Crystal & Symmetry & Case & Theory & Remark & Result \\
\hline
amorphous In-Ga-Zn-O (In:Ga:Zn = 2:3:1) & - & O atom (neighbours Ga at 1.76 Å (which has 3 O), In at 2.06 Å (6 O), Zn at 2.17 Å (5 O); 3.11 Å from the defect) at an O vacancy (charge +2; the missing O was bonded to 2 In and 2 Ga; nearest metals Ga at 2.4 Å, In at 2.5 Å, Ga at 2.6 Å, In at 2.9 Å and In at 3.6 Å), 1 eV broadening, energies calibrated against the measured ZnO peak & r2SCAN with a full core hole & such values missed their lab check; a learned potential made the glass & oxygen K-edge photoabsorption onset (defined by σ reaching 0.25 Mb) 530.45 eV; intensity-weighted mean energy of the O K-edge absorption (528–548 eV) 538.60 eV; 1st peak energy in O K-XANES (of 5 peaks) 530.9 eV; photon energy of O K-edge absorption peak 2 of 5 534.2 eV; O K-edge XANES peak position (peak 3 of 5) 535.8 eV; energy position of peak 4 of 5 in the O K-edge X-ray absorption near-edge structure 537.8 eV \\
wurtzite ZnO & - & As_O, total magnetic moment 1 μB for q = +4 and 0 μB for q = +3 & HSE06 & it has rearranged away from the named sites; one charge is never the lowest (negative U); the same atoms are lower as another defect; an unsure charge correction & E(3+/4+) - E_VBM 0.45 eV; E_CBM - E(3+/4+) 2.09 eV \\
CoSi2 & Fm-3m & cleavage fracture on a (111) plane decorated with Ti_Co substitutional defects, fluorite-type structure, 2.05 Ti per nm² (1 per 4 primitive surface cells), charge-neutral cell, cleaved between atomic planes 1.53 Å apart, Si-terminated on both sides, Ti on the relaxed surface after cleavage & r²SCAN & - & workfunction (of the face with Ti) 4.7 eV \\
dissociation of adsorbed SiF2N(CH3)2 into adsorbed N(CH3)2 and SiF2 on the (110) surface of tetragonal MoSi2, Mo/Si-terminated & - & - & RPBE//rev-vdW-DF2 & not checked against measurements & reaction energy with each species adsorbed separately 0.47 eV \\
tetragonal rutile SnO2 & - & In_Sn–Sb_Sn pair, charge +1, spin 1/2, about Cs symmetry, nucleus: Sn with 6 O at 2.04 to 2.12 Å, 4.88 Å from the atom with the most spin, mean of 2 alike & PBEsol on HSE06 geometries & - & local spin population from Voronoi analysis -0.001 electrons \\
regular C-C bond with added Cl near the interface of SiO2 on the polar faces of 4H-SiC (model 4) & - & 1.1 Å inside 4H-SiC from interface 1, SiO2/4H-SiC on the (0001) Si face & HISS & one site in one model; the defect moves or rebonds away from this site; the passivant doesn't stay bonded at the defect; not checked against measurements & energy gain on capture of a free Cl atom (positive if bound) without change of the charge state +1 2.21 eV; binding energy relative to an isolated Cl atom (positive if bound) with the Fermi level at the 4H-SiC valence band maximum 0.98 eV \\
Hf_In near the a-HfO2/a-In2O3 interface & - & a-In2O3 side, 1.2 Å from interface 1, site with 5 O nearest neighbors & r²SCAN & one site in one model; shallow levels aren't counted & stable defect charge from VBM to CBM of amorphous In2O3 1 e \\
aqueous-phase attack of the H2F3⁻ ion that cleaves the Si–N bond of Si(NH2)(OH)2-NHSiH3 (a cluster representing silicon nitride) & - & 3 extra explicit H2O, [etchant] = 1 M, associative pathway & LC-ωPBE-D3(BJ)/SMD//B3LYP-D4 & this method missed its lab check & G(product complex) − G(separated reactants) at 25 °C -70.7 kJ/mol \\
reaction SiBr2CH3* → SiBrCH3* + Br* on Si-terminated ZrSi2(021) (axes c < a < b) & - & - & optB88-vdW//rev-vdW-DF2 & not checked against measurements & reaction energy with each species adsorbed separately -0.60 eV \\
(0001) surface of β-Si3N4 with 6.0 F/nm² and 6.0 NH/nm² & - & F atom (bonded to Hf; one of 4 alike) of intact adsorbed HfF4, 0.67 nm⁻² coverage & r2SCAN on r2SCAN+rVV10 geometries & - & ground-state Bader charge of F -0.69 e; q_Bader(F) with the core hole (hole charge included) 0.06 e; core-hole-induced increase in the adsorbate's Bader electron count (overestimates CT) 0.05; spread of the F 1s initial-state shifts across like atoms (highest minus lowest) 0.23 eV \\
monoclinic HfO2(001) slab supported on non-crystalline SiO2 & - & Si atom (bonded to 3 O at 1.60 to 1.66 Å and 1 Si at 2.38 Å; 1.4 Å from the defect's centre; 1.4 Å into the amorphous SiO2 from the interface) at an O vacancy (charge 0; 1.9 Å into the amorphous SiO2 from the interface) in a stack & HSE06 ΔSCF & atoms' shifts narrowly missed their lab check; one small model of the interface; the frozen core made Si's shifts 12% too large in test molecules & Si 2p binding energy shift relative to the average inside the defect-free amorphous SiO2 -1.05 eV \\
(Sr,W)-codoped HfO2 in the non-polar Pbcn phase, with Sr on 6.25% and W on 6.25% of cation sites & - & 0 GPa, Hf28Sr2W2O64 quasirandom supercell, single configuration & r2SCAN+rVV10 & not checked against measurements & energy referenced to the polar Pca21 structure 33.9 meV per formula unit \\
the aqueous cleavage of the Si-N bond of Si(NH2)2(OH)-NHSiH3 (a cluster model of silicon nitride) by HF & - & no further explicit waters, etchant at 1 mol/L, an alternative to the lowest path found, associative path & DLPNO-CCSD(T)/CBS//B3LYP-D4 plus ωB97M-V/SMD solvation & this method missed its lab check; ωB97M-V's Si-N barriers are far below those from measured etch rates & effective activation Gibbs energy at 25 °C (maximum rise above the lowest preceding minimum, reactants included) 129.0 kJ/mol \\
GaAlSb2 & P-4m2 & Er on Al's site, an ordered alloy, with the pure elements as reservoirs & HSE06 & the guest's 4f shell is frozen; not checked against measurements & defect formation energy at mid-gap 0.09 eV; lowest-formation-energy charge state at midgap 0.00 e; E_form at the VBM (q = 0) 0.09 eV \\
Cl-covered Au(100) at a coverage of 3.0 Cl atoms/nm², starting from the clean surface & - & removal of one surface atom as AuCl(g), 1.34 nm² supercell & RPBE//r2SCAN+rVV10 & not checked against measurements; an upper bound & ΔE_rem (minimum over sites found, any ligands supplied by the surface) 1.85 eV \\
A-type La2O3 & - & Hf_La–V_O pair, lowest-energy configuration for each charge state & HSE06 & the supercell may bias an open shell's anisotropy; a charge isn't stable at this strain; not checked against measurements & thermodynamic transition level ε(+3/+2) relative to the valence band maximum under +2% biaxial strain in the (001) plane 4.088 eV \\
the gas-phase abstraction Ru(dmbd)(CO)3 + Br → Ru(CH3C(CH2)C(CH2)CH2)(CO)3 + HBr & - & dmbd: 2,3-dimethylbutadiene & ωB97M-V//ωB97X-D3(BJ) & - & κ_Eckart (highest TS, 100 °C) 1; κ_Eckart (highest TS, 200 °C) 1; κ_Eckart (highest TS, 300 °C) 1; κ_Eckart (highest TS, 400 °C) 1 \\
SnCl2(g) + CH3C(O)OH(g) → Sn(CH3C(O)O)Cl(g) + HCl(g) & - & - & ωB97X-D3(BJ) & - & ΔS‡(298 K, 1 bar) relative to separated reactants on the singlet surface -163.1 J/(mol K); ZPVE term in the enthalpy barrier for the singlet channel with respect to infinitely separated reactants -8.1 kJ/mol \\
amorphous ternary oxide containing indium and gallium in a mole ratio of 2 to 1 & - & Ga atom (bonded to 5 O; 4.00 Å from the defect) at an O vacancy (charge +2; the missing O was bonded to 2 In and 1 Ga; nearest metals In at 2.2 Å, In at 2.2 Å, Ga at 2.9 Å, In at 3.1 Å and Ga at 3.2 Å) & r²SCAN & such values missed their lab check; a learned potential made the glass & ⁷¹Ga quadrupolar coupling constant C_Q -20.6 MHz; η (EFG) 0.23 \\
F* adlayer on Al/Cu-terminated θ-CuAl2(101) & - & supercell area of 1.41 nm² & r2SCAN+rVV10//rev-vdW-DF2 & not checked against measurements; the surface itself rearranges; at best metastable in rev-vdW-DF2; lies above a mixture of thinner and denser layers in rev-vdW-DF2 & adsorbate formation energy averaged over the layer, 8.5 nm⁻², with the chemical potential set by F2(g) -4.44 eV \\
gaseous Sn(NH2)2Cl2 & - & - & ωB97X-D3(BJ) & - & total dipole moment 1.84 D \\
amorphous Ga2O3 (a-Ga2O3) & - & Ga atom (bonded to 4 O; 3.34 Å from the defect) at an O vacancy (charge +2; the missing O was bonded to 3 Ga; nearest metals Ga at 1.9 Å, Ga at 2.4 Å, Ga at 2.7 Å, Ga at 3.0 Å and Ga at 3.2 Å) & HSE06 on r2SCAN geometries & such values missed their lab check; a learned potential made the glass & ⁷¹Ga quadrupolar coupling constant C_Q 13.0 MHz \\
extra H atom at an interstitial site near the amorphous Y2O3/amorphous SiO2 interface & - & z = 3.9 Å into a-SiO2 (z = 0 at interface 1), nearest bonded atoms 1 O at q = +1 and 1 Si at q = -1 & TASK & one site in one model; a metastable level in HSE06; its depth differs with its charge; the same calculation in HSE06 missed its lab check & ε(0/-1) − E_VBM, a-Y2O3 2.41 eV \\
polar orthorhombic (Pca21) HfO2 with Eu on 18.8% of the cation sites and compensating vacancies on 4.69% of the O sites & - & stress-free, one quasi-random Hf26Eu6O61 cell, single domain, axis 1 the long one and 3 along the polarization as counted from fluorite & LDA & not checked against measurements; the polar phase is strongly distorted; a more distorted form of the stress-free polar phase is lower & piezoelectric coefficient d31 2.1 pm/V; piezoelectric coefficient d32 -2.2 pm/V; piezoelectric coefficient d15 3.7 pm/V; piezoelectric coefficient d24 7.7 pm/V \\